First-principles data

When Ni1 Rh1 Ti4 [No. 123] (-2% equibiaxial strain in (001)) is calculated with WC (remark: doubtful: the average over energy may be far from the value at the Fermi level itself, and can even change the other way), the average DOS within approximately ±0.2 eV of the Fermi level is 0.708 states/eV per atom. We ran DFT (LDA) on TaMoNiAl [F-43m] and found that its average DOS within approximately ±0.2 eV of the Fermi level is 0.521 states/eV per atom and its mean Fermi velocity ⟨vF⟩ is 2.357 10⁵ m/s. When RuPtP [F-43m] is calculated with DFT (LDA), the average DOS within approximately ±0.2 eV of the Fermi level is 0.332 states/eV per atom and the mean Fermi velocity ⟨vF⟩ is 8.668 10⁵ m/s. When Al4 Co1 Ge2 Sc2 [No. 139] (-3.6% equibiaxial strain in (100)) is calculated with DFT-PBEsol, the average DOS within approximately ±0.2 eV of the Fermi level is 0.283 states/eV per atom, the strain energy is 34.96 meV atom⁻¹ and the average of the two in-plane principal stresses (tension taken as positive) is -10.10 GPa. We ran DFT-PBEsol on a 2D form of Mg1 Si12 (remark: doubtful) and found that its average DOS within approximately ±0.2 eV of the Fermi level is 0.366 states/eV per atom. When GeSnS2Te2 [P-3m1] is calculated with r2SCAN+rVV10 (remark: doubtful), the average DOS within approximately ±0.2 eV of the Fermi level is 0.506 states/eV per atom. When Al1 Ga1 La4 Ru4 [No. 5] (+1.2% equibiaxial strain in (100)) is calculated with r2SCAN+SOC, the average DOS within approximately ±0.2 eV of the Fermi level is 0.440 states/eV per atom. We ran TM on Al1 Au2 Ba1 Sn1 [No. 129] (P = 1 GPa) and found that its average DOS within approximately ±0.2 eV of the Fermi level is 0.565 states/eV per atom. We ran DFT-r2SCAN on CrTi2HfN4 [R3m] (at 8 GPa) and found that its average DOS within approximately ±0.2 eV of the Fermi level is 0.295 states/eV per atom, its spin polarization near the Fermi level is -16.43 % and its maximum site-projected spin moment is 2.550 Bohr magnetons. When Hg1 Pb1 S2 [No. 12] is calculated with r2SCAN-L, the average DOS within approximately ±0.2 eV of the Fermi level is 0.042 states/eV per atom. We ran LDA (VWN) on half-Heusler TbPtBi and found that its average DOS within approximately ±0.2 eV of the Fermi level is 3.815 states/eV per atom, its mean Fermi velocity ⟨vF⟩ is 0.283 10⁵ m/s, its spin polarization near the Fermi level is -97.89 % and its maximum site-projected spin moment is 5.868 Bohr magnetons. When Ga1 Mn1 Ni1 Pt1 [No. 216] is calculated with DFT (LDA), the average DOS within approximately ±0.2 eV of the Fermi level is 0.631 states/eV per atom, the mean Fermi velocity ⟨vF⟩ is 4.552 10⁵ m/s, the spin polarization near the Fermi level is -27.91 % and the maximum site-projected spin moment is 3.307 Bohr magnetons.